Formula & Symmetry & measured & Theory & Result \\
\hline
Sr$_2$BeTiO$_5$ & Imma & - & r²SCAN & enthalpy of formation -3.21 eV/atom \\
V2C & Pbcn & V2C (phase not stated): density = 5.665 g/cm³ (X-ray) & r²SCAN & mass density 5.84 g/cm^3; E$_{hull}$ (compound itself excluded from the hull) 9 meV atom⁻¹; energy of cohesion 6.22 eV/atom; total DOS at the Fermi energy 0.46 per eV per atom \\